formula	symmetry	case	method	remark	result
anatase O2Ti	I4_1/amd	Fe dopant on a Ti site (Fe_{Ti}), charge +2, spin 2, about Cs symmetry, nucleus: Fe with 6 O at 1.78 to 1.90 Å, part of the defect and with the most spin	DD-PBE0 on HSE06 geometries	transition-metal guests' couplings missed their lab check; a lower, rearranged state exists; the orbital term is left out, and may be large	isotropic ⁵⁷Fe hyperfine coupling constant A_iso -11.8 MHz; iron-57 axial hyperfine constant (A∥ − A_iso)/2 0.46 MHz
Mo(CO)6 adsorbed on amorphous HfO2 with 6.7 OH per nm²	-	coverage 0.84 per nm², intact	r²SCAN+rVV10	one small patch, and a learned potential made the glass	surface distortion energy 0.02 eV; E_def(adsorbate) 0.02 eV; interaction energy between the deformed adsorbate and the deformed surface -0.78 eV; nonlocal dispersion component of E_ads -0.52 eV
the gas-phase dissociation OF → O + F	-	-	ωB97M-V//ωB97X-D3(BJ)	not checked against measurements	bond dissociation energy D_0 2.29 eV
In-Ga-Zn oxide (amorphous, 2:2:1 metal atomic ratio)	-	O atom (bonded to 2 Ga and 1 Zn at 1.86 to 2.01 Å) (the higher in coupling of 2 such), pristine structure from quench run 1	HSE06 on r²SCAN geometries	such values missed their lab check; a learned potential made the glass	C_Q(¹⁷O) 6.30 MHz
anti-post-perovskite NPV3	-	structure optimized with r2SCAN, axes chosen so that b > c > a	LAK + Boltzmann transport with a constant relaxation time	the same calculation in r2SCAN missed its lab check on Hall coefficients for a constant mean free path	weak-field ordinary Hall coefficient at 295 K with the magnetic field along the a axis -1.96 ×10⁻¹⁰ m³/C; weak-field ordinary Hall coefficient at 295 K with the magnetic field along the b axis -3.46 ×10⁻¹⁰ m³/C; ordinary part of the weak-field Hall coefficient at 295 K for H//c (RH < 0 if electron-like) -4.52 ×10⁻¹⁰ m³/C; low-field ordinary Hall constant at 295 K, averaged over field directions (positive if hole-like) -3.31 ×10⁻¹⁰ m³/C
a-InGaZnO4	-	In atom (bonded to 6 O; 3.71 Å from the defect) at interstitial H (charge +1; as a hydroxyl; nearest metals In at 2.5 Å, In at 2.7 Å, Ga at 2.7 Å, Ga at 2.9 Å and In at 3.1 Å)	LAK on r²SCAN geometries	such values missed their lab check, which had only other elements; a learned potential made the glass	¹¹⁵In quadrupolar coupling constant C_Q 214 MHz
amorphous Ta2O5 with 4.7 OH per nm²	-	reaction O-H* + MoOF4 → O-MoOF3* + HF, 1.27 nm² cell, gas at 10 Pa	transition-state theory on HSE06-D3(BJ)//r²SCAN+rVV10	r2SCAN+rVV10 missed its lab check on sticking probabilities; a lower path may exist; a proton moves first, over the path's highest saddle; includes a surface proton's move; one patch of a glass that a learned potential made; the slab has a lower form; with estimated vibrations	log10 of the site-normalized net reaction rate in s⁻¹ at 150 °C, with competing channels neglected 4.3; log10 of the site-normalized net reaction rate in s⁻¹ at 250 °C, with competing channels neglected 4.2; log10 of the site-normalized net reaction rate in s⁻¹ at 350 °C, with competing channels neglected 4.2; log10 of the site-normalized net reaction rate in s⁻¹ at 450 °C, with competing channels neglected 4.2
Si2Zr	Cmcm	off-stoichiometric, +0.2 at.% Zr	PBEsol + dilute-defect thermodynamics	the same calculation in r2SCAN missed its lab check on diffusion in compounds; a lower path may exist	effective activation energy for diffusion along b via the Si antisite-vacancy pair at 300 °C (formation + migration) 13.69 eV; effective activation energy for diffusion along b via the Zr antisite-vacancy pair at 300 °C (formation + migration) 2.45 eV; Q_eff for Zr interstitial-mediated diffusion, ∥ b, 300 °C (E_f + Em) 8.10 eV
AsPd2	Cmc2_1	structure optimized with r2SCAN, axes chosen so that b > c > a	LAK + Boltzmann transport with a constant mean free path	the same calculation in r2SCAN missed its lab check	weak-field ordinary Hall coefficient at 295 K with the magnetic field along the a axis -10.6 ×10⁻¹⁰ m³/C; weak-field ordinary Hall coefficient at 295 K with the magnetic field along the b axis 1.39 ×10⁻¹⁰ m³/C; ordinary part of the weak-field Hall coefficient at 295 K for H//c (RH < 0 if electron-like) 3.06 ×10⁻¹⁰ m³/C; low-field ordinary Hall constant at 295 K, averaged over field directions (positive if hole-like) -2.04 ×10⁻¹⁰ m³/C
Mo(110) (bare) against a-Si3N4 terminated by NH2 at 4.3 per nm² and NH at 4.3 per nm²	-	initial uptake of MoCl5 after the inhibitor pinacolborane (100 Pa; a full layer wherever it stays), p_precursor = 10 Pa	transition-state theory on r²SCAN+rVV10 (no better than guessing on published processes)	this method missed its lab check on sticking probabilities; first steps on ideal surfaces, not a film's selectivity; one patch of a glass that a learned potential made; the limits are for a further step that takes 1 s or no time; the slab has a lower form; this approach missed its lab check on selectivity; uptake on Mo(110) is rough; uptake on Si3N4 is rough	lower estimate of log10 of the relative uptake rate, Mo(110) vs. Si3N4, at T = 400 °C 4.1; lower estimate of log10 of the relative uptake rate, Mo(110) vs. Si3N4, at T = 550 °C 1.0; upper bound of log_10(r_Mo(110)/r_Si3N4), r = uptake rate, at 400 °C 6.0; upper bound of log_10(r_Mo(110)/r_Si3N4), r = uptake rate, at 550 °C 4.2
a vacancy of Al at the 180° domain wall on (10-10) in wurtzite AlN	-	the zigzag inversion boundary IDB*, charge -3, one defect per 185 Å² of wall	LDA on r²SCAN+rVV10 geometries	not checked against measurements; uncorrected for its images' field, which can attract the wall	trapping energy of the defect at the domain wall, positive if attractive 0.708 eV; magnitude of the energy change of the defect from one domain to the other 0.000 eV
In-Ga-Zn oxide (amorphous, 5:1:6 metal atomic ratio)	-	O atom (neighbours Zn at 1.91 Å (which has 4 O), Zn at 1.91 Å (4 O), In at 2.04 Å (5 O)), pristine structure from quench run 3	r2SCAN meta-GGA	not checked against measurements; a learned potential made the glass	initial-state O 1s binding energy relative to the average for oxygen in the defect-free film -0.05 eV
Si(100)-(2×1):F with F–Si–Si–F dimers	-	surface Si atom (bonded to 3 Si, and to Cl of the adsorbate; 1.5 Å below the adsorbate-free surface's top heavy atom) beside reacted SiHCl3 (split into Cl2FHSi (with F from the slab, with no bond to the surface) and Cl (on Si)), at a coverage of 0.85/nm²	PBEsol ΔSCF on r²SCAN+rVV10 geometries	its lab check passed, but had no case like this; other products may be lower	Si 2p3/2 core-level binding energy (CLBE, from the surface's pre-adsorption vacuum level, aligned to one measured peak) 106.38 eV; Si 2p3/2 CLS relative to the substrate component 0.74 eV
NTi2	P4_2/mnm	vacancy-mediated migration of W, on the Ti sublattice, in a pair with one Ti vacancy	r2SCAN meta-GGA	not checked against measurements; activation energies built on it missed their lab check	Em (3D) 3.67 eV; E_saddle,max (solute hops) − E_min (solute–vacancy pair) 3.67 eV
rupture of the Si–O bond of the HSQ model compound SiH2(OH)–OSiH3 by the HF2⁻ anion in aqueous media	-	with 3 extra explicit water molecules and 1 M etchant, via an associative route	B3LYP-D4/C-PCM	this method missed its lab check	Gibbs free energy increase at 25 °C between the two points that define the ωB97M-V barrier 45.9 kJ mol⁻¹
polar Pca2₁ phase of HfO2 with 6.25 cat.% Ce	-	εxx = εyy = -3% referred to the polar phase's (001) plane, this phase's own lowest-energy orientation, one SQS realization, Hf30Ce2O64	DFT-LDA	not checked against measurements	shortest edge length of the pseudo-cubic unit cell 4.856 Å; intermediate-length cell edge in the pseudocubic setting 5.044 Å; longest pseudocubic axis 5.262 Å
In-Ga-Zn oxide (amorphous, 2:3:1 metal atomic ratio)	-	In atom (with a share of the trapped electrons; neighbours O at 2.07, 2.14, 2.16 and 2.21 Å; nearest metal Ga at 2.68 Å; 2.1 Å from the defect) at an O vacancy holding one H (charge -1; as H on metal; the missing O was bonded to 1 In and 2 Ga; nearest metals Ga at 1.8 Å, Ga at 1.8 Å, In at 2.1 Å, Ga at 3.6 Å and Ga at 3.6 Å)	LAK ΔSCF on r²SCAN geometries	not checked against measurements; a learned potential made the glass; it may ionize in a larger cell; metals trap two of the electrons, and in HSE06 such forms are almost never as stable as charge +1; without the cell's charged background, about 0.2 eV higher per unit of positive charge	In 3d chemical shift in binding energy, referenced to the average of all In sites in the defect-free film -0.64 eV
L21 AlNi2Zr	-	relaxed using the r2SCAN functional	LAK	the lattice has imaginary phonons at 295 K in one or more functionals	ρ₀λ product (constant mean free path approximation) 9.73 ×10⁻¹⁶ Ω m²
non-crystalline In-Zn oxide of metal composition In:Zn = 1:2	-	O atom (bonded to 1 In and 3 Zn at 1.91 to 2.12 Å), pristine structure from quench run 1	r²SCAN with semicore states	such values missed their lab check; a learned potential made the glass	C_Q(¹⁷O) 2.82 MHz
clean Ru(0001)	-	reaction Hf(NMe2)4 → C8H23HfN4* + H* (by C-H scission; Hf(NMe2)4 = tetrakis(dimethylamido)hafnium) at a full inhibitor layer of acetic acid (bound by AcOH → C2H3O2* + ½ H2; 7.6 per nm²), less one molecule per cell,, 1.57 nm² supercell, gas pressure 10 Pa	transition-state theory on optB88-vdW//r²SCAN+rVV10	not checked against measurements; a product has no bond to the surface, and might desorb; an unconfirmed saddle; assumes that the H is carried off; with estimated vibrations	log10 of the site-normalized net reaction rate in s⁻¹ at 150 °C, with competing channels neglected -9.1; log10 of the site-normalized net reaction rate in s⁻¹ at 250 °C, with competing channels neglected -8.6; log10 of the site-normalized net reaction rate in s⁻¹ at 350 °C, with competing channels neglected -8.3
In-Ga-Zn oxide (amorphous, 4:1:1 metal atomic ratio)	-	In atom (bonded to 6 O; to 5 O without the defect; 2.60 Å from the defect) at interstitial H (charge -1; as a hydroxyl; nearest metals Zn at 2.3 Å, In at 2.5 Å, In at 2.6 Å, In at 2.6 Å and In at 2.8 Å)	HSE06 on r²SCAN geometries	such values missed their lab check, which had only other elements; a learned potential made the glass; it may ionize in a larger cell; metals trap two of the electrons, and in HSE06 such forms are almost never as stable as charge +1	¹¹⁵In quadrupolar coupling constant C_Q -283 MHz
C on Si's site near the interface of SiO2 on the polar faces of 4H-SiC	-	1.4 Å into the 4H-SiC from interface 2, the C face, (000-1), of 4H-SiC against SiO2, at a site bonded to 4 C, Fermi level at the VBM of 4H-SiC, against graphite and Si	r2SCAN meta-GGA	one site in one model; includes a wider rearrangement of the stack; not checked against measurements	defect formation energy E_f for q = +2 3.05 eV; defect formation energy E_f for q = -2 9.31 eV
free pair of neutral iron and cadmium atoms	-	zero of energy at infinitely separated atoms, lowest electronic state obtained	scalar-relativistic LDA	not checked against measurements	two-body interaction energy at 0.7 Å separation 580.4 eV; two-body interaction energy at 0.8 Å separation 344.4 eV; two-body interaction energy at 0.9 Å separation 215.3 eV; two-body interaction energy at 1 Å separation 138.9 eV; two-body interaction energy at 1.1 Å separation 90.25 eV; two-body interaction energy at 1.2 Å separation 58.80 eV
gas-phase ion-pair formation e⁻ + Ru(CO)4(SMe2) → Ru(CO)4⁻ + Me2S⁺ + e⁻	-	-	r²SCAN-D4//ωB97X-D3(BJ)	not checked against measurements	thermochemical threshold Eth(0 K) 7.43 eV
substrate-free Hf0.5Zr0.5O2 film 5 cation layers thick, cut parallel to the (-111) plane of the monoclinic P21/c crystal	-	Hf planes alternating with Zr planes, H2O coverage: 4 per 44 Å² cell on each face	PBEsol on r²SCAN+rVV10 geometries	the same calculation in r2SCAN+rVV10 missed its lab check	γ_surf (mean of both faces, relative to the crystal and free H2O at 0 K) -0.51 J m⁻²; ΔE_ads per H2O vs. the bare slab (exothermic if negative) -1.125 eV
O⁻ formation from gaseous SeO2(OH) by electron-induced ion-pair dissociation, leaving SeO(OH)⁺	-	-	PBE0-D3(BJ)//ωB97X-D3(BJ)	not checked against measurements	thermochemical threshold Eth(0 K) 10.29 eV
monoclinic ZrO2	P21/c	Si on Zr's site, charge -1, spin 1/2, about C1 symmetry, nucleus: O with 1 Si at 1.66 Å and 2 Zr at 2.13 to 2.22 Å, 1.66 Å from the atom with the most spin	HSE06 hybrid DFT	-	smallest-magnitude principal value of the ¹⁷O hyperfine tensor -53.7 MHz; oxygen-17 hyperfine interaction tensor eigenvalue with the middle absolute value -55.2 MHz; principal component of A(¹⁷O) with the largest absolute value -80.2 MHz; core spin-polarisation contribution to A_iso(¹⁷O) 5.39 MHz
SiH3 transfer from adsorbed cyclo[C(CH2CH3)(SiH3)CHCHCHCH] to the Si-terminated IrSi(011) surface (axes b < a < c) to leave adsorbed EtCp	-	-	RPBE//rev-vdW-DF2	not checked against measurements	ΔE of reaction with adsorbates at infinite separation -1.22 eV
amorphous SiO2 with a methylated surface, used as a model of SiOCH, having 2.8 Si-CH3 and 1.4 OH per square nanometer	-	reaction C-H* + RuO4 → C-(RuO4·H)* at a full inhibitor layer of 1,3-dimethylimidazol-2-ylidene (bound by IMe + H* → C5H9N2*; 0.7 per nm²), 1.45 nm² surface unit cell	rev-vdW-DF2//r²SCAN+rVV10	not checked against measurements; one patch of a glass that a learned potential made; the slab may have a lower form	reaction energy from the separated reactants to the adsorbed products -0.69 eV
gaseous IrCp(N2)	-	name: (cyclopentadienyl)(dinitrogen)iridium	PBE0-D3(BJ)//ωB97X-D3(BJ)	the singlet is spin-contaminated, so the true gap is probably about twice this	E(singlet) − E(triplet) 0.17 eV
r-TiO2 (rutile phase)	-	(101) film strained 25% of the way to the lattice of RuO2, space group P21/c, the ideal rutile cell's axes, single domain at 0 K and fixed strain	DFT (PBEsol)	the same calculation in r2SCAN+rVV10 missed its lab check; functionals disagree over twofold along one direction; its symmetry isn't settled; undoped rutile TiO2 comes out much too soft	orientationally averaged static dielectric constant 590; out-of-plane static dielectric constant 940; static dielectric tensor component εaa 412; b-axis static k value 333; static εr along c 1030
Mg in place of one Si atom in the top plane of the Si-terminated tetragonal MoSi2(112) surface	-	-	rev-vdW-DF2	-	vertical position of Mg above the clean surface's outermost atoms 0.41 Å; off-site relaxation distance of magnesium 0.46 Å; minimum Mg–Si interatomic distance 2.75 Å; minimum Mg–Mo interatomic distance 2.75 Å; Bader charge on Mg 1.31 e; maximum host-atom displacement 0.18 Å